Calculated properties

According to Boltzmann equation in r2SCAN+U, Sr2CuTeO6 (I4/m) (temperature: 300) (remark: without scattering by spins) has an orientation-averaged phonon thermal conductivity at room temperature from r²SCAN+U Boltzmann transport calculations of 2.85 W m⁻¹ K⁻¹, a lattice thermal conductivity along the least conductive direction at room temperature (r2SCAN+U) of 2.43 W m⁻¹ K⁻¹ and a r2SCAN+U anisotropy ratio (max/min) of the lattice thermal conductivity at room temperature of 1.3.
According to Boltzmann equation in r2SCAN+U, murdochite-type PbCu6O8 (temperature: 300, grain: 50) (remark: without scattering by spins) has an orientation-averaged phonon thermal conductivity at room temperature from r²SCAN+U Boltzmann transport calculations of 15.47 W m⁻¹ K⁻¹, a κ_lat along the lowest-conductivity axis (T = 300 K, BTE, r²SCAN+U) of 15.47 W m⁻¹ K⁻¹, a κ_L,max/κ_L,min at room temperature from the r²SCAN+U phonon BTE of 1.00 and a r2SCAN+U direction-averaged lattice thermal conductivity κ_L for 50 nm grains at room temperature of 5.8 W m⁻¹ K⁻¹.